Simulation summary

1. La2NiGaO6 (space group C2/m), spins alternating (001) planes: r2SCAN largest local magnetic moment (spin contribution) 0.888 μB, total energy relative to the FM-initialised calculation 7.79 meV per Ni atom
2. C3H3IO2 (space group Cmce): rVV10 average electron effective mass 2.01 m_e
3. Al2GeMgN4 (space group I-42m, No. 121): HSE06 calculated bandgap 4.75 eV
4. ScMnRuGe2 (scandium manganese ruthenium germanide) (space group I-4m2, No. 119): PBEsol ΔHf -0.49 eV atom⁻¹